Computed values

compound  system  theory  remark  polar displacement of the metals along the metal-oxygen chain axis [Å]
ML NbOCl2 (structure type: NbOI2)  ε_biaxial = +4%, optimised from a polar initial guess  LDA  the same calculation in r2SCAN+rVV10 missed its lab check  0.196
single-layer NbOI2 with the NbOI2 structure  structure relaxed starting from a polar configuration  r²SCAN  the same calculation in r2SCAN+rVV10 missed its lab check  0.133
an NbOI2-type monolayer of NbOBr2  at +4% biaxial strain, relaxed from a polar start  PBEsol  the same calculation in r2SCAN+rVV10 missed its lab check  0.226